According to rev-vdW-DF2, the reaction Ru(cod)(CO)2* → Ru(cod)(CO)* + CO* on Ru(0001) (cod: 1,5-cyclooctadiene) (remark: this method missed its lab check) has an Ea from the adsorbed reactant of 0.49 eV.
At the rev-vdW-DF2 level, the reaction MoO2(CH3)F* → MoO2F* + CH3* on Mo(110) (remark: this method missed its lab check) shows an Ea from the adsorbed reactant of 0.25 eV.
According to RPBE//rev-vdW-DF2, the reaction Al(CH3CH(CH2)CH3)3* → Al(CH3CH(CH2)CH3)2* + CH3CH(CH2)CH3* on Al/Ni-terminated NiAl(110) precovered with 1.8 (Cp) per nm² (cell cross-section 1.64 nm^2) (remark: an adsorbed state may be short-lived; the saddle has no imaginary mode on a rigid slab; getting through the layer probably has a higher barrier; the reactant is unbound in this method, so this means little) has an Ea from the adsorbed reactant of 0.55 eV.
At the optB88-vdW//rev-vdW-DF2 level, the reaction SiCl3I* → SiCl3* + I* on Si-terminated Mo3Si(110) (remark: the same calculation in rev-vdW-DF2 missed its lab check; an adsorbed state has a lower form, perhaps behind a barrier; DFT didn't follow the whole path) shows an Ea from the adsorbed reactant of 0.12 eV.
At the rev-vdW-DF2 level, the reaction cyclo[CH(O)CH2CH2CHCHCH2CH2CH]* → cod* + O* on Ir(211) (cod: 1,5-cyclooctadiene) (remark: this method missed its lab check) shows an Ea from the adsorbed reactant of 1.00 eV.
According to r2SCAN+rVV10//rev-vdW-DF2, the reaction cyclo[CH2CH2CH2CHCH]* → cyclo[CH2CH2CHCHCH]* + H* on Al-terminated γ-TiAl(110) (remark: the same calculation in rev-vdW-DF2 missed its lab check; the slab's lower magnetic state isn't used) has an Ea from the adsorbed reactant of 1.25 eV and an apparent activation barrier, referenced to the gas-phase reactant of 0.67 eV.
At the rev-vdW-DF2 level, the reaction CN* → C* + N* on Si/Ti-terminated C54-TiSi2(131) (axes a < b < c) (remark: this method missed its lab check) shows an Ea from the adsorbed reactant of 1.44 eV.
According to optB88-vdW//rev-vdW-DF2, the reaction SiOC(CH3)(CHC(CH3)(O))* → acac* + Si* on Ni/Si-terminated NiSi(111) (acac: acetylacetonate) (remark: the same calculation in rev-vdW-DF2 missed its lab check; the surface itself rearranges; the barrier may be too low, as DFT didn't follow the whole path) has an Ea from the adsorbed reactant of 0.59 eV.
At the rev-vdW-DF2 level, Rh(CH2CHCHCH2)* → Rh* + CH2CHCHCH2* on the Rh(111) surface (remark: this method missed its lab check; the saddle has no imaginary mode on a rigid slab) shows an Ea from the adsorbed reactant of 0.41 eV.
According to rev-vdW-DF2, the reaction CCCHCCHO* → CCCHCCO* + H* on Cu(111) (remark: this method missed its lab check) has an Ea from the adsorbed reactant of 1.01 eV.
According to r2SCAN+rVV10//rev-vdW-DF2, SiFI2(a) → SiFI(a) + I(a) on the Si-terminated (111) face of CoSi2 (remark: the same calculation in rev-vdW-DF2 missed its lab check; the top lies below the separated reactants or products) has an Ea from the adsorbed reactant of -0.07 eV.
At the rev-vdW-DF2 level, the dissociation of Al(acac)Cl2* into Al(acac)Cl* and Cl* on Al/Sc-terminated Al3Sc(111) (acac: acetylacetonate) (remark: this method missed its lab check) shows an Ea from the adsorbed reactant of 0.34 eV and an apparent activation barrier, referenced to the gas-phase reactant of -1.55 eV.
At the RPBE//rev-vdW-DF2 level, HCO* → CO* + H* on Al/Rh-terminated RhAl(110) shows an Ea from the adsorbed reactant of 0.70 eV.
According to optB88-vdW//rev-vdW-DF2, the reaction (EtCp)* → cyclo[C(CHCH3)CHCHCHCH]* + H* on Al/Ir-terminated IrAl(110) (remark: the same calculation in rev-vdW-DF2 missed its lab check) has an Ea from the adsorbed reactant of 0.32 eV.
At the optB88-vdW//rev-vdW-DF2 level, Ti(NH3)I* → Ti(NH2)I* + H* on N/Ti-terminated TiN(100) (remark: the same calculation in rev-vdW-DF2 missed its lab check) shows an Ea from the adsorbed reactant of 0.47 eV.
At the r2SCAN+rVV10//rev-vdW-DF2 level, the dissociation of Al(acac)I2* into Al(acac)I* and I* on Al/Co-terminated CoAl(110) (acac: acetylacetonate) (remark: the same calculation in rev-vdW-DF2 missed its lab check; an adsorbate has partly split; the barrier may be far too high, as the path may not begin at the reactant's lowest pose; the slab's lower magnetic state isn't used) shows an Ea from the adsorbed reactant of 1.05 eV.
According to RPBE//rev-vdW-DF2, C2H5(a) → CH3CH(a) + H(a) on the Pt(111) facet has an Ea from the adsorbed reactant of 0.87 eV.
According to RPBE//rev-vdW-DF2, iodine transfer to the surface (Al(CH3)2ClI* → Al(CH3)2Cl* + I*) on θ-CuAl2(001) with Al termination and an initial Cl adatom density of 8.2 nm⁻² (cell cross-section 1.46 nm^2) (remark: the surface itself rearranges; the layer rearranges into a higher form than its reference, and a lower one may exist; only an estimate, as no saddle converged; the top lies below the separated reactants or products) has an Ea from the adsorbed reactant of -0.14 eV and a reverse barrier referenced to the products adsorbed separately of 0.21 eV.
At the r2SCAN+rVV10//rev-vdW-DF2 level, BF3(a) → BF2(a) + F(a) on the W(110) facet (remark: the same calculation in rev-vdW-DF2 missed its lab check) shows an Ea from the adsorbed reactant of 0.40 eV and an apparent activation barrier, referenced to the gas-phase reactant of -0.54 eV.
At the optB88-vdW//rev-vdW-DF2 level, the dissociation of adsorbed RuCl(CO)2 into adsorbed RuCl(CO) and CO on the Al-terminated RuAl(100) surface (remark: the same calculation in rev-vdW-DF2 missed its lab check) shows an Ea from the adsorbed reactant of 1.56 eV.
According to optB88-vdW//rev-vdW-DF2, the reaction H2* → 2 H* on Ni-terminated δ-Ni2Si(100) (axes b < a < c) (remark: the same calculation in rev-vdW-DF2 missed its lab check) has an Ea from the adsorbed reactant of 0.48 eV and an apparent activation barrier, referenced to the gas-phase reactant of -0.04 eV.
According to optB88-vdW//rev-vdW-DF2, the reaction SiH2I2* → SiHI2* + H* on Si-terminated tetragonal MoSi2(112) precovered with 16.9 Si per nm² (1.24 nm² cell) (remark: the same calculation in rev-vdW-DF2 missed its lab check on clean surfaces' barriers; the surface itself rearranges; the layer rearranges into a lower form than its reference; the layer has a lower arrangement that the search missed; counts from the reactant's rearranged layer; a lower path, on which other bonds change too, may exist) has an Ea from the adsorbed reactant of 0.29 eV and a reverse barrier referenced to the products adsorbed separately of 1.65 eV.
At the RPBE//rev-vdW-DF2 level, the reaction CH2C* → CH2* + C* on Hf/N-terminated HfN(100) (remark: the program warned about an electronic state; the barrier may be too low, as DFT didn't follow the whole path) shows an Ea from the adsorbed reactant of 1.64 eV.
According to RPBE//rev-vdW-DF2, the reaction Ta((CH3)3CN)(N(CH3)2)2(NH3)* → Ta((CH3)3CN)(N(CH3)2)(NH3)* + N(CH3)2* on N-terminated ε-TaN(10-11) (remark: the barrier may be too low, as DFT didn't follow the whole path) has an Ea from the adsorbed reactant of 0.79 eV.
At the RPBE//rev-vdW-DF2 level, CH3CH2CH2(a) → CH3CH2CH(a) + H(a) on the Ni(111) facet shows an Ea from the adsorbed reactant of 0.39 eV.